Calculated properties

With r2SCAN, we obtain for phenakite-type ZnLiAsO4 a bulk modulus B_0 of 79 GPa.

Calculations on Al3Cu2Ni2Si (Pn-3m, cubic) with r2SCAN yield a ρ of 6.12 g/cm³, an E_hull (compound itself excluded from the hull) of 126 meV/atom, a cohesive energy of the solid of 4.41 eV per atom and a DOS(E_F) of 0.19 per eV per atom.

Calculations on Sc6PtCu26Al3 (P-4m2) with r2SCAN yield a formation energy of -0.28 eV per atom.

With r2SCAN, we obtain for AgZrS2 (R-3m) a formation energy of -1.12 eV per atom.

With r2SCAN, we obtain for Al2Mn3B (P4132, cubic) a magnetic moment per atom of 1.29 Bohr magnetons per atom.

Calculations on Ca15RhO32 (I4/mmm, tetragonal) with r2SCAN yield a formation energy of -1.92 eV per atom.

With r2SCAN, we obtain for Pt9Ni20 (P-3, trigonal) a volume per atom of 12.1 Å^3/atom.

With r2SCAN+U, we obtain for CuMgVO4 (Cmcm) a formation energy of -2.21 eV per atom.

Calculations on Ga2AuMg (P63mc, hexagonal) (spin-restricted) with r2SCAN yield a volume per atom of 18.5 Å^3/atom.

With LDA, we obtain for Au5Pt9GeB2 (P31m, trigonal) a volume per atom of 14.6 Å^3/atom.

Calculations on As4S29 (P1, triclinic) with HSE06 yield a calculated band gap of 3.34 eV.

Calculations on Cd3TeSe2 (I-4m2, tetragonal) with r2SCAN+rVV10 yield a shear modulus μ of 14 GPa and an elastic modulus of 38 GPa.

Calculations on RhYO3 (R-3, rhombohedral) with r2SCAN yield a formation energy of -2.27 eV per atom.

Calculations on TaTiAgSrO6 (R3, rhombohedral) with r2SCAN yield a calculated band gap of 2.20 eV.

Calculations on Mg3B2O6 (Pnnm, orthorhombic) with r2SCAN yield a formation energy of -2.90 eV per atom.

Calculations on Ni5Ta (F-43m, cubic) with r2SCAN yield a bulk modulus B_0 of 244 GPa.

With r2SCAN+rVV10, we obtain for CaMgAl2Te2S3 (P3m1) a shear modulus μ of 20 GPa and an elastic modulus of 50 GPa.

With r2SCAN, we obtain for NiLu (Pnma, orthorhombic) a volume per atom of 18.4 Å^3/atom.

Calculations on V3Al2MgO8 (R-3m, rhombohedral) with r2SCAN yield a formation energy of -2.90 eV per atom.

Calculations on Cs5AsS4F2 (Amm2, orthorhombic) with r2SCAN yield an ε_∞ (r2SCAN) of 2.85.

With r2SCAN, we obtain for a (10-11) slab of W3TiHf2 (P63/mmc, hexagonal) a surface energy σ of 2.80 J/m^2.

With r2SCAN+rVV10, we obtain for Sn6TiO8 (F-43m, cubic) a shear modulus μ of 18 GPa and an elastic modulus of 46 GPa.

Calculations on Hf2O3S (P21/c) with HSE06 yield a calculated band gap of 3.12 eV.

Calculations on Au2Ir4Sc5Na (P4/mmm, tetragonal) with r2SCAN yield a bulk modulus B_0 of 111 GPa.